A surface Si atom (bonded to 3 Co and Si, and to Cl and Mo of the adsorbate; 0.1 Å above the adsorbate-free surface's top heavy atom) beside reacted MoCl5 (split into Cl3Mo (on Co and Si), Cl (on Co and Si) and Cl (on Si)) on bare CoSi2(111), ending in a Si-Co-Si trilayer (coverage 0.91 per nm²) was studied in r²SCAN+rVV10 (remark: other products may be lower), where its shortest bond length Si-Co equals 2.22 Å, its longest bond length Si-Co equals 2.40 Å, its bond length Si-Si equals 2.59 Å, its bond length Si-Cl (to the adsorbate) equals 2.19 Å and its bond length Si-Mo (to the adsorbate) equals 2.48 Å.